Calculated properties

Formula & Space group & Theory & Remark & ΔHf [eV per atom] & measured \\
\hline
WMoNb₂O₁₀ & P4̄m2 & MS0 & - & -2.39 & - \\
Nb₂HfSi₂ & P4/mbm & r2SCAN meta-GGA & - & -0.81 & - \\
ScPO₄ (scandium phosphate) & Cmcm & revTPSS & doubtful: it includes the strain energy of another functional's geometry & -2.85 & - \\
Pd4As & P-421c & DFT-LDA & doubtful: it includes the strain energy of another functional's geometry & -0.27 & - \\
SrCl4 & P-1 & r2SCAN meta-GGA & - & -1.68 & - \\
Ni₂MgP₂ & I4/mmm & OFR2 & doubtful: it includes the strain energy of another functional's geometry & -0.56 & - \\
ZnPd₄Sc₂Y & R3̄m & r2SCAN+SOC & doubtful: it includes the strain energy of another functional's geometry & -0.82 & - \\
ordered Mg₀.₇₅Zn₀.₂₅Se & I4̄2m & DFT-LDA & - & -1.09 & - \\
AlNi₅Se₂ & I4/mmm & DFT-LDA & doubtful: it includes the strain energy of another functional's geometry & -0.43 & - \\
CuLuO₃ & R3̄c & r2SCAN meta-GGA & - & -2.18 & - \\
GaInS₃ & Cc & r2SCAN meta-GGA & - & -0.77 & - \\
CuPt₅W₄ & P4/mmm & HSE06 hybrid DFT & doubtful: it includes the strain energy of another functional's geometry & -0.23 & - \\
Sn₆Cu₃Co & P2₁/c & r2SCAN meta-GGA & - & 0.13 & - \\
ordered In₀.₂Ga₀.₈P & R3m & GGA-PBEsol & - & -0.34 & - \\
CaBi & P63/mmc & DFT-LDA & doubtful: it includes the strain energy of another functional's geometry & -0.82 & - \\
ordered Cd₀.₂₅Hg₀.₇₅Se & Pmn2₁ & vdW-DF2 & doubtful: it includes the strain energy of another functional's geometry & -0.23 & - \\
Ir₄Zr₄SiGe₃ & Pm & r2SCAN meta-GGA & - & -1.03 & - \\
Pt₂Te₂Se₃S₅ & P1 & DFT-LDA & doubtful: it includes the strain energy of another functional's geometry & -0.20 & - \\
Ti2TaGe2 & P4/mbm & optB88-vdW & - & -0.50 & - \\
Hf₅InN₄ & C2/m & PET-MAD-S 1.6 (machine-learned potential) & - & -1.02 & - \\
Ni₃Mo & P6₃/mmc & BEEF-vdW & doubtful: it includes the strain energy of another functional's geometry & -0.01 & - \\
Ca5Au4Ge & P4/mmm & SOGGA & doubtful: it includes the strain energy of another functional's geometry & -0.64 & - \\
Nb2TaV2Al & C2/m & RPA@r2SCAN & - & -0.07 & - \\
ZrTiPd2 & P4/mmm & DFT-LDA & doubtful: it includes the strain energy of another functional's geometry & -0.58 & - \\
GaInTeS & Pm & r2SCAN+D3(BJ) & - & -0.53 & - \\
As₂O₃ (arsenic trioxide) & C2 & PBEsol+D3(BJ) & doubtful: it includes the strain energy of another functional's geometry & -1.16 & As2O3 (phase not stated): formation enthalpy = -157 kcal/mol (298 K) \\
Ti3Ag & P4/nmm & GGA-PBEsol & - & -0.01 & - \\
YbCr2Si2 & I4/mmm & SevenNet-l3i5 (machine-learned potential) & - & -0.31 & - \\
Sn₈Pt₇Ni & P3̄m1 & PET-OMat-S (machine-learned potential) & - & -0.54 & - \\
Mn4Pt4Ni5 & I4/m & r2SCAN meta-GGA & not the ground state & -0.35 & - \\
IrKCs₂H₆ & Fm3̄m & GGA-PBEsol & - & -0.39 & - \\
MoW₂Ta₃ & Cmmm & SevenNet-0 (machine-learned potential) & - & -0.23 & - \\